Simulation summary

β-silicon nitride (space group P6_3/m), mercury replacing silicon (Hg_Si), charge +1, spin 3/2, about C1 symmetry, nucleus: N with 2 Si at 1.74 Å and 1 Hg at 2.13 Å, with the most spin | r2SCAN on HSE06 geometries (remark: the ground state is unsure) | CQ(¹⁴N) 3.23 MHz | Voronoi spin population of the atom 0.758 electrons
adsorbed CH3OH on Mo(110) with preadsorbed CH2CHCHCH2 at 1.8 per nm², surface cell area 1.12 nm² | rev-vdW-DF2 (remark: this method missed its lab check on clean surfaces; the layer has a lower arrangement that the search missed) | adsorption energy E_ads (negative = bound) -0.72 eV | change in adsorption energy relative to the clean surface (positive = weaker binding) 0.12 eV
amorphous SiO2 with 1.4 free OH per nm², etch step (*O)3Si(OH) + HF(g) + NH3(g) → (*O)3SiF + H2O(g) + NH3(g) (HF replacing OH, with NH3 as the proton's relay), at the Si that starts bonded to O at 1.62, O at 1.64, O at 1.64 and O at 1.66 Å, whose 1.62 Å bond breaks, 1.45 nm² cell | r2SCAN+rVV10 (remark: one patch of a glass that a learned potential made; one site of one small amorphous model; the surface is metastable, as it has a lower form) | zero-point correction ΔE_ZPE to the adsorption energy of the co-adsorbed reactant pair 0.26 eV
amorphous In-Ga oxide (In:Ga = 1:5), O atom (bonded to 3 Ga at 1.88 to 1.94 Å), defect-free, quenched sample 5 | r2SCAN (remark: such values missed their lab check; a learned potential made the glass) | ¹⁷O quadrupole coupling constant (C_Q) 6.17 MHz | quadrupolar asymmetry parameter ηQ 0.17
cubic diamond (carbon), beryllium-vacancy pair (Be_C–V_C), q = -2, S = 1, approx. C3v | PBEsol on HSE06 geometries (remark: such values missed their lab check; not corrected for spin contamination) | axial ZFS DSS from the spin-spin interaction alone 2284 MHz | absolute value of the rhombic ZFS parameter E (spin-spin part) 0.00 MHz
protonolysis reaction RhClF5(g) + HCl(g) → RhCl2F4(g) + HF(g) | ωB97X-D3(BJ) | ΔS‡_quartet at 298 K and 1 bar versus separated reactants -121.5 J/(mol K) | change in zero-point energy from the separated reactants to the quartet-path transition state 9.2 kJ mol⁻¹
C on Si's site with added H near the interface of SiO2 on Si(001) (model 3), 3.6 Å into the Si from interface 1 | r2SCAN (remark: one site in one model; shallow levels aren't counted) | energetically favored charge state with EF at the VBM of silicon 0.00 e | equilibrium charge state at EF = EC in Si -1 e
the reaction Ru(C6H6)(chd)* → Ru(cyclo[CH2CHCHCHCHCH])(C6H6)* + H* on Al-terminated RuAl(100) precovered with 14.9 Al per nm², 1.61 nm² cell, chd: 1,3-cyclohexadiene | rev-vdW-DF2 (remark: this method missed its lab check on clean surfaces' barriers; the barrier may be too high, as the path starts above the reactants' lowest state; the layer is metastable; the barrier may be too low, as DFT didn't follow the whole path) | barrier height from the adsorbed reactant to the transition state 0.81 eV | transition-state energy relative to the gas-phase reactant -0.01 eV | ΔEa,app (covered − clean), with gas-phase reference states -0.14 eV